First-principles data

According to HSE06@PBE, Mo4S3Se5 (space group Cm) has a calculated band gap of 1.1 eV.